{"formula": "trigonal Ni2TeSe3S3", "sg": "P-31m, No. 162", "case": "(2,2) superlattice", "xc": "r2SCAN", "remark": "doubtful: it includes the strain energy of another functional's geometry", "enthalpy of formation [eV per atom]": -0.08}
{"formula": "rhombohedral Ti3Hf3Te4Se2", "sg": "R32, No. 155", "case": "(1,1) superlattice", "xc": "mBEEF", "density of electronic states g(E) within roughly 0.4 eV on either side of the Fermi level [states/eV per atom]": 0.307}
{"formula": "SnNi2Te2", "case": "two-dimensional (2D) nanosheet", "xc": "LDA", "density of electronic states g(E) within roughly 0.2 eV on either side of the Fermi level [states/eV per atom]": 0.548}
{"formula": "tetragonal FeAlAg2S4", "sg": "I-4, No. 82", "xc": "PBEsol", "calculated density [g/cm³]": 4.343, "mean nearest-neighbor separation [Å]": 2.312, "unit-cell parameter a [Å]": 5.574, "unit-cell parameter c [Å]": 10.50, "average nearest-neighbor distance around Ag (CN = 4) [Å]": 2.491}
{"formula": "monoclinic Na4SiGeO6", "sg": "Cm, No. 8", "case": "(2,2) superlattice", "xc": "SOGGA", "volume per atom [Å3/atom]": 13.4}
{"formula": "CaTiSb2", "sg": "R-3m", "xc": "SCAN", "density of electronic states g(E) within roughly 0.4 eV on either side of the Fermi level [states/eV per atom]": 0.409}
{"formula": "monoclinic TiGeO4", "sg": "P21, No. 4", "case": "(4,4) superlattice", "xc": "PBEsol+DMFT", "largest long-lived d-shell local moment in the paramagnetic state [μ_B]": 0.028, "largest equal-time local magnetic moment of any d shell [μ_B]": 1.199}
{"formula": "HfZrTiAlN", "sg": "Amm2", "case": "1 + 1 superlattice", "xc": "r2SCAN", "average nearest-neighbor distance around Ti (CN = 2) [Å]": 2.110}
{"formula": "orthorhombic SnHf3N", "sg": "Cmcm, No. 63", "xc": "r2SCAN", "volume per atom [Å3/atom]": 17.5}
{"formula": "Cs2Tl2NiPdSe4", "sg": "Pmm2", "case": "1 + 1 superlattice", "xc": "r2SCAN", "calculated VBM–CBM gap [eV]": 0.43}
{"formula": "tetragonal GaInCu2Ag2Sc2", "sg": "P-4m2, No. 115", "case": "(3,3) superlattice", "xc": "HSE06", "enthalpy of formation [eV per atom]": -0.34}
{"formula": "MnPtSe2S2", "sg": "P21/m", "case": "2 + 2 superlattice", "xc": "r²SCAN+rVV10", "average nearest-neighbor distance around Se (CN = 3) [Å]": 2.490, "average nearest-neighbor distance around S (CN = 3) [Å]": 2.390}